Within HSE12, ZrCu2Zn (Fm-3m) is found to have an electronic density of states near the Fermi level (within about 0.2 eV) of 0.226 states/eV per atom and an average Fermi velocity of 7.202 10⁵ m/s.
Within OFR2, In3Sc2Au2Zn (P-4m2) (in the unit cell of Mg3Sc2Au2Zn) is found to have an electronic density of states near the Fermi level (within about 0.2 eV) of 0.470 states/eV per atom.
Within LDA, CaIrGaMg (R3m) is found to have an electronic density of states near the Fermi level (within about 0.2 eV) of 0.637 states/eV per atom and an average Fermi velocity of 4.225 10⁵ m/s.
Within MS-B86bl, HfPd2P2 (P-3m1) is found to have an electronic density of states near the Fermi level (within about 0.2 eV) of 0.604 states/eV per atom.
Mo3AlGa2Sb3 (Fmm2) (-1.6% biaxial strain in the (100) plane) was studied in r2SCAN+SOC, where its electronic density of states near the Fermi level (within about 0.2 eV) equals 0.098 states/eV per atom, its energy relative to the unstrained structure equals 10.81 meV per atom and its mean biaxial stress (tension positive) equals -6.587 GPa.
Within HSE06, TiRhAu (C2/c) is found to have an electronic density of states near the Fermi level (within about 0.2 eV) of 0.239 states/eV per atom, a G_Hill of 45.86 GPa, a modulus of elasticity (Hill average) of 127.7 GPa, a Poisson's ratio (Voigt–Reuss–Hill average) of 0.392, a vL (polycrystal) of 4.558 km/s and a speed of sound (shear waves, polycrystal) of 1.918 km/s.
Within PBEsol, AgNi2In (P63/mmc) (remark: doubtful: the average over energy may be far from the value at the Fermi level itself, and can even change the other way) is found to have an electronic density of states near the Fermi level (within about 0.2 eV) of 0.654 states/eV per atom.
HfTi3CN3 (Pm-3m) (in the unit cell of HfZr3CN3) was studied in HSE03, where its electronic density of states near the Fermi level (within about 0.2 eV) equals 0.403 states/eV per atom.
When unstrained Ta (Im-3m) is measured, the plasma energy is 6.2 eV. Within BEEF-vdW, bcc Ta (+2% uniaxial deformation along [001]) is found to have an electronic density of states near the Fermi level (within about 0.2 eV) of 1.393 states/eV per atom, an average Fermi velocity of 5.668 10⁵ m/s, a direction-averaged ωp of 8.535 eV, a Drude plasma frequency for light polarized in the basal plane of 8.632 eV, an intraband plasma energy for polarisation parallel to the c axis of 8.337 eV and a direction-averaged ρλ of 4.378 10⁻¹⁶ Ω m².
Al4BiSb3 (I4mm) was studied in v2-sregTM, where its electronic density of states near the Fermi level (within about 0.2 eV) equals 0.191 states/eV per atom.
CsZn2 (Imma) was studied in HSEsol+SOC, where its electronic density of states near the Fermi level (within about 0.2 eV) equals 0.497 states/eV per atom.
CaTi2Pt3 (P4/mmm) was studied in HSE06, where its electronic density of states near the Fermi level (within about 0.2 eV) equals 0.556 states/eV per atom.
Within r2SCAN+SOC, Sr4ZnIn (P4/mmm) (-1.2% uniaxial strain along [001]) is found to have an electronic density of states near the Fermi level (within about 0.2 eV) of 0.752 states/eV per atom, an energy relative to the unstrained structure of 0.372 meV per atom and a uniaxial tensile stress (negative in compression) of -0.320 GPa.
Within LDA (VWN), Pt (P63/mmc) is found to have an electronic density of states near the Fermi level (within about 0.2 eV) of 1.749 states/eV per atom and an average Fermi velocity of 3.381 10⁵ m/s.
Within PBEsol, SrLiO2 (P4/mmm) is found to have an electronic density of states near the Fermi level (within about 0.2 eV) of 0.841 states/eV per atom, an average Fermi velocity of 2.401 10⁵ m/s, a direction-averaged ωp of 3.731 eV, a Drude plasma frequency for light polarized in the basal plane of 4.541 eV, a direction-averaged ρλ of 10.60 10⁻¹⁶ Ω m² and a (ρλ)_ab of 7.268 10⁻¹⁶ Ω m².
Within PBEsol, BaCu2As2 (P4/nmm) (strained +2.4% in shear between [001] and [100]) is found to have an electronic density of states near the Fermi level (within about 0.2 eV) of 0.381 states/eV per atom, an energy relative to the unstrained structure of 2.195 meV per atom and a shear stress component of 1.510 GPa.